Computed values

- a-Al₂O₃ slab with 7.2 surface OH per nm², reaction O-H* + Ru(dmpd)2 → O-Ru(dmpd)* + Hdmpd (Ru(dmpd)2 = bis(2,4-dimethylpentadienyl)ruthenium), 10 Pa gas pressure, 2.22 nm² cell: transition-state theory on rev-vdW-DF2//r2SCAN+rVV10 (remark: this method missed its lab check on sticking probabilities; a lower path may exist; one patch of a glass that a learned potential made; the saddle may be that of another motion; the slab has a lower form) log10(r_net / s⁻¹) per site at 150 °C, competing reactions neglected -6.0, log10(r_net / s⁻¹) per site at 250 °C, competing reactions neglected -5.2, log10(r_net / s⁻¹) per site at 350 °C, competing reactions neglected -4.7, log10(r_net / s⁻¹) per site at 450 °C, competing reactions neglected -4.3
- bare Ru(0001), reaction Hf(NMe2)4 → Hf(NMe2)3* + NMe2* (Hf(NMe2)4 = tetrakis(dimethylamido)hafnium) at a full inhibitor layer of 1-hexene (bound by BuCHCH2 → C6H11* + ½ H2; 4.4 per nm²), less one molecule per cell,, 1.57 nm² cell, gas at 10 Pa: transition-state theory on r2SCAN+rVV10 (remark: not checked against measurements; a structure isn't fully relaxed; from a constrained structure, not a true saddle; the final products' energy is unknown; the inhibitors move aside, over an unknown barrier; with estimated vibrations) log10(r_net / s⁻¹) per site at 150 °C, competing reactions neglected -23.4, log10(r_net / s⁻¹) per site at 250 °C, competing reactions neglected -20.2, log10(r_net / s⁻¹) per site at 350 °C, competing reactions neglected -18.0
- a-HfO₂ slab with 6.7 surface OH per nm², (cyclopentadienyl)tris(dimethylamido)zirconium adsorbed on a full inhibitor layer of butanethiol (bound by BuSH + OH* → C4H9S* + H2O; 3.3 per nm²), 10 Pa gas pressure, 1.19 nm² cell: transition-state theory on r2SCAN+rVV10 (remark: not checked against measurements; one patch of a glass that a learned potential made; with estimated vibrations) log10(equilibrium coverage) of the molecularly adsorbed species at 250 °C, as a fraction of sites and with reactions neglected -8.2
- TiN(100) (clean surface), bis(ethylcyclopentadienyl)ruthenium adsorbed on a full inhibitor layer of benzaldehyde (bound by benzaldehyde → benzaldehyde*; 2.2 per nm²), lateral cell area: 1.78 nm²: optB88-vdW//r2SCAN+rVV10 (remark: not checked against measurements) molecular E_ads, negative for exothermic adsorption -1.06 eV
- clean (110) facet of Mo, reaction MoCl5 → MoCl4* + Cl* at a full inhibitor layer of phenylphosphonic acid (bound by PhPO3H2 → PC6H6O3* + ½ H2; 2.0 per nm²), 10 Pa gas pressure, 1.54 nm² cell: transition-state theory on optB88-vdW//r2SCAN+rVV10 (remark: not checked against measurements; each molecule is taken to wait as the bound ion; from a constrained structure, not a true saddle; other bonds change too; the inhibitors move aside, over an unknown barrier; with estimated vibrations) common logarithm of the rate coefficient for the reverse process (per second) at 400 °C -1.9
- bare Rh(111), reaction MoCl5 → MoCl4* + Cl* at a full inhibitor layer of butanethiol (bound by BuSH → C4H9S* + ½ H2; 7.0 per nm²), 0.99 nm² cell, gas at 10 Pa: transition-state theory on optB88-vdW//r2SCAN+rVV10 (remark: not checked against measurements; a structure isn't fully relaxed; a surface atom is drawn up, over an unknown barrier; from a constrained structure, not a true saddle; its electronic state is in doubt; r2SCAN+rVV10's magnetism here may be an artefact; the adsorbed precursor is ionized, so this holds only at about one per cell; with estimated vibrations) log10 of the surface reaction rate constant relative to the adsorbed state, k in s⁻¹, T = 400 °C -23.7
- a-SiO₂ slab with 4.1 surface OH per nm², reaction Si(OH)(OtBu)3 → C12H27O4Si* + H* (by O-H scission, and then H2O leaves to the gas; Si(OH)(OtBu)3 = tris(tert-butoxy)(hydroxy)silane) at a full inhibitor layer of (dimethylamino)trimethylsilane (bound by SiMe3(NMe2) + H* → SiC3H9* + C2H7N; 2.8 per nm²), lateral cell area: 1.45 nm²: r2SCAN+rVV10 (remark: an unconfirmed saddle; one patch of a glass that a learned potential made; the slab has a lower form) q_Bader of the reacting Si atom at the transition state 3.34 e, q_Bader of the reacting H atom at the transition state 0.58 e
- a-Si₃N₄ slab terminated by NH₂ (4.3 nm⁻²) and NH (4.3 nm⁻²), reaction N-H* + Ru(EtCp)2 → N-Ru(EtCp)* + EtCpH (Ru(EtCp)2 = bis(ethylcyclopentadienyl)ruthenium) at a full inhibitor layer of octylphosphonic acid (bound by OctPO3H2 + NH2* → PC8H18O3* + NH3; 4.3 per nm²), less one molecule per cell,, 10 Pa gas pressure, 1.16 nm² cell: transition-state theory on ωB97M-V//r2SCAN+rVV10 (remark: not checked against measurements; from a constrained structure, not a true saddle; its edge-sharing tetrahedra may be unusually reactive; one patch of a glass that a learned potential made; the final products' energy is unknown; the reference layer relaxed to a lower form; the slab has a lower form; with estimated vibrations) log10(r_net / s⁻¹) per site at 150 °C, competing reactions neglected -75.9, log10(r_net / s⁻¹) per site at 250 °C, competing reactions neglected -61.7, log10(r_net / s⁻¹) per site at 350 °C, competing reactions neglected -52.0
- clean (110) facet of W, reaction Hf(NMe2)4 → C8H23HfN4* + H* (by C-H scission; Hf(NMe2)4 = tetrakis(dimethylamido)hafnium) at a full inhibitor layer of tris(dimethylamino)(methyl)silane (bound by SiMe(NMe2)3 → SiC5H15N2* + C2H6N*; 1.3 per nm²), 10 Pa gas pressure, 1.48 nm² cell: transition-state theory on optB88-vdW//r2SCAN+rVV10 (remark: not checked against measurements; a product has no bond to the surface, and might desorb; an unconfirmed saddle; the inhibitors move aside, over an unknown barrier; with estimated vibrations) common logarithm of the rate coefficient for the reverse process (per second) at 250 °C 5.0
- clean (111) facet of Cu, reaction AlCl3 → AlCl2* + Cl* at a full inhibitor layer of aniline (bound by aniline → C6H6N* + ½ H2; 5.4 per nm²), less one molecule per cell,, 10 Pa gas pressure, 1.48 nm² cell: transition-state theory on r2SCAN+rVV10 (remark: not checked against measurements; from a constrained structure, not a true saddle; the product can fall back, so it assumes a further step that takes 1 s; the top may be a constrained point on the way into the layer; with estimated vibrations) log10(r_net / s⁻¹) per site at 150 °C, competing reactions neglected -5.9, log10(r_net / s⁻¹) per site at 250 °C, competing reactions neglected -7.0, log10(r_net / s⁻¹) per site at 350 °C, competing reactions neglected -7.7
- θ-TaN(0001), with a full layer of NH in the places of the next N, reaction N-H* + Hf(NMe2)4 → N-Hf(NMe2)3* + HNMe2 (Hf(NMe2)4 = tetrakis(dimethylamido)hafnium), 0.89 nm² cell: r2SCAN+rVV10 (remark: not checked against measurements; a structure isn't fully relaxed; its electronic state is in doubt; the gaseous product is hardly bound there) E(adsorbed products) − E(separated reactants) -1.12 eV
- amorphous Ta₂O₅ with 4.7 OH·nm⁻² following the surface reaction O-H* + Ru(dmpd)2 → O-Ru(dmpd)* + Hdmpd, reaction Ru(dmpd)* + H2 → RuH(dmpd)* + H* (with that H on an atom that held the fragment), lateral cell area: 1.27 nm²: r2SCAN+rVV10 (remark: an unconfirmed saddle; one patch of a glass that a learned potential made; the precursor's own reaction is doubtful; the slab has a lower form) dTS(H–O) of the bond formed in the reaction 1.09 angstrom, dTS(Ru–H) of the bond formed in the reaction 1.72 angstrom, H-H distance at the transition state, for a bond that the reaction breaks 1.28 angstrom, TS imaginary frequency (lower bound) 155 cm^-1
- hydroxylated monoclinic ZrO₂ (1̄11) surface with a bridging OH density of 4.5 nm⁻², reaction O-H* + Zr(NMe2)4 → O-Zr(NMe2)3* + HNMe2 (Zr(NMe2)4 = tetrakis(dimethylamido)zirconium) at a full inhibitor layer of butanethiol (bound by BuSH + OH* → C4H9S* + H2O; 3.0 per nm²), less one molecule per cell,, 10 Pa gas pressure, 1.33 nm² cell: transition-state theory on optB88-vdW//r2SCAN+rVV10 (remark: not checked against measurements; an unconfirmed saddle; other bonds change too; with estimated vibrations) Arrhenius activation energy for reaction from the adsorbed state (250 °C) 0.34 eV, log10 of the surface reaction rate constant relative to the adsorbed state, k in s⁻¹, T = 250 °C 9.8, common logarithm of the rate coefficient for the reverse process (per second) at 250 °C 11.0, base-10 logarithm of the reactive sticking coefficient, 250 °C -1.1
- dimerized Si(100)-(2×1) surface saturated with one H atom per dimer atom, reaction C4H10O3P* + H2 → BuPO3H2 + H* at a full inhibitor layer of butylphosphonic acid (bound by BuPO3H2 + H* → PC4H10O3* + H2; 5.1 per nm²), 10 Pa gas pressure, 1.18 nm² cell: transition-state theory on ωB97M-V//r2SCAN+rVV10 (remark: r2SCAN+rVV10 missed its lab check on layers' densities and losses; an upper limit; from a constrained structure, not a true saddle; with estimated vibrations) Arrhenius activation energy for reaction from the adsorbed state (250 °C) 2.86 eV, log10 of the surface reaction rate constant relative to the adsorbed state, k in s⁻¹, T = 250 °C -16.6, base-10 logarithm of the reactive sticking coefficient, 250 °C -28.8
- model ruthenium native oxide, disordered RuO₂ on Ru(0001), OH density 3.8 per nm², reaction [C4H9S]* + Ru(EtCp)2 → EtCp* + [C4H9S]Ru(EtCp) (Ru(EtCp)2 = bis(ethylcyclopentadienyl)ruthenium) at a full inhibitor layer of butanethiol (bound by BuSH + OH* → C4H9S* + H2O; 3.8 per nm²), 10 Pa gas pressure, 1.57 nm² cell: transition-state theory on r2SCAN+rVV10 (remark: not checked against measurements; no saddle was found; one patch of a glass that a learned potential made; the products lie above the transition state; with estimated vibrations) log10(r_net / s⁻¹) per site at 150 °C, competing reactions neglected -35.8, log10(r_net / s⁻¹) per site at 250 °C, competing reactions neglected -28.1, log10(r_net / s⁻¹) per site at 350 °C, competing reactions neglected -22.9
- amorphous WO₃ with 4.1 OH/nm² (native-oxide model for W) after O-H* + MoO₂Br₂ → O-MoO₂Br* + HBr, reaction MoO2Br* + H2 → (MoO2Br·H2)* (with its H-H bond parted), lateral cell area: 1.46 nm²: HSE06-D3(BJ)//r2SCAN+rVV10 (remark: not checked against measurements; a spin crossing wasn't calculated; one patch of a glass that a learned potential made; the path was followed in a higher electronic state) ETS − EIS, with the adsorbed state as initial state (IS) 1.84 eV, ETS − E(separated reactants) 1.69 eV